{"formula": "Al7BN8", "sg": "Cm", "case": "interstitial Ta, an ordered alloy", "xc": "r2SCAN meta-GGA", "nearest-neighbour distance d_NN of Ta (neighbour: N), charge +5 [angstrom]": 1.86, "nearest-neighbour distance d_NN of Ta (neighbour: B), charge 0 [angstrom]": 1.94, "nearest-neighbour distance d_NN of Ta (neighbour: B), charge -1 [angstrom]": 1.91, "nearest-neighbour distance d_NN of Ta (neighbour: B), charge -2 [angstrom]": 1.95}